DFT results

Q: What does r2SCAN with HSE06 band edges give for a cerium atom occupying a lanthanum lattice site (Ce_{La}) in pyrochlore La2Zr2O7?
A: The transition level above valence band (+1/0) is 2.82 eV, the transition level below conduction band (+1/0) is 2.78 eV, the transition level above valence band (0/-2) is 4.64 eV, the transition level below conduction band (0/-2) is 0.96 eV, the transition level above valence band (-2/-3) is 4.95 eV and the transition level below conduction band (-2/-3) is 0.66 eV.

Q: What does hybrid DFT (HSE06) give for Sm on Pd's site in MgPd2PtO6 (Cmmm) (remark: 4f levels left out)?
A: The transition level above valence band (0/-1) is 0.01 eV and the transition level below conduction band (0/-1) is 0.48 eV.

Task: estimate the r2SCAN with HSE06 band edges result for scandium on the arsenic site (Sc_{As}) in monoclinic NH4ScAs2O7 (P21/c) (atomic position 4e: 0.44, 0.63, 0.69) (remark: further charges may be stable; The perfect crystal gains by a distortion that a defect or a carrier set off in another calculation, so it is probably unstable at 0 K, and these numbers are for the undistorted form; From another starting structure this defect rearranged the whole cell, so a lower form exists, its energies are upper limits, and its levels may be wrong).
Answer: transition level above valence band (0/-1) 2.47 eV, transition level below conduction band (0/-1) 3.42 eV, transition level above valence band (-1/-2) 2.53 eV and transition level below conduction band (-1/-2) 3.36 eV

Q: What does r2SCAN+rVV10 with HSE06 band edges give for interstitial H in Rb2CuTaSe4 (Fddd)?
A: The transition level above valence band (0/-1) is 1.51 eV and the transition level below conduction band (0/-1) is 1.40 eV.

Task: estimate the r2SCAN+rVV10 with HSE06 band edges result for a lithium interstitial (Li_{i}) in orthorhombic BiO(NO3) (Pcca) (remark: further charges may be stable).
Answer: transition level above valence band (+1/0) 3.28 eV and transition level below conduction band (+1/0) 0.81 eV

Q: What does r2SCAN with HSE06 band edges give for a fluorine atom occupying an oxygen lattice site (F_{O}) in tetragonal Sr2RhTaO6 (I4/m) (Wyckoff position 8h (0.22, 0.29, 0)) (remark: further charges may be stable)?
A: The transition level above valence band (+1/0) is 2.25 eV and the transition level below conduction band (+1/0) is 0.77 eV.

Q: What does hybrid DFT (HSE06) give for a chromium atom occupying a gallium lattice site (Cr_{Ga}) in rhombohedral GaAlO3 (R32) (remark: further charges may be stable)?
A: The transition level above valence band (+2/+1) is 0.45 eV, the transition level below conduction band (+2/+1) is 5.58 eV, the transition level above valence band (+1/0) is 1.37 eV, the transition level below conduction band (+1/0) is 4.66 eV, the transition level above valence band (0/-1) is 5.60 eV and the transition level below conduction band (0/-1) is 0.43 eV.

Q: What does DFT (r2SCAN) give for a vacancy on the sulfur sublattice neighboring a vacancy on the sulfur sublattice (V_{S}–V_{S}) in zinc-blende ZnS?
A: The transition level above valence band (+4/+2) is 0.16 eV, the transition level above valence band (+2/0) is 1.18 eV and the transition level above valence band (0/-2) is 2.32 eV.

Task: estimate the hybrid DFT (HSE06) result for a praseodymium atom occupying a zinc lattice site (Pr_{Zn}) in orthorhombic Zn2SnSiN4 (Pmn21) (remark: 4f levels left out).
Answer: transition level above valence band (+1/0) 2.52 eV and transition level below conduction band (+1/0) 0.03 eV

Task: estimate the hybrid DFT (HSE06) result for an aluminum atom occupying a zinc lattice site (Al_{Zn}) in tetragonal MgZnTe2 (P-4m2).
Answer: transition level above valence band (+1/-1) 2.40 eV and transition level below conduction band (+1/-1) 0.14 eV

Q: What does DD-RSH-CAM give for interstitial germanium (Ge_{i}) in beta-Ge3N4 (remark: further charges may be stable)?
A: The transition level above valence band (+4/+3) is 0.02 eV, the transition level below conduction band (+4/+3) is 4.40 eV, the transition level above valence band (+3/+2) is 0.24 eV, the transition level below conduction band (+3/+2) is 4.19 eV, the transition level above valence band (+2/+1) is 2.67 eV and the transition level below conduction band (+2/+1) is 1.75 eV.

Q: What does r2SCAN with HSE06 band edges give for a vacancy on the arsenic sublattice (V_{As}) in monoclinic LaAs2P3 (P21/m)?
A: The transition level above valence band (0/-1) is 0.02 eV and the transition level below conduction band (0/-1) is 0.07 eV.